| compound | symmetry | functional | net magnetization [Bohr magnetons per atom] |
|---|---|---|---|
| P₂Cl₇ | R3 | r²SCAN+D4 | 0.00 |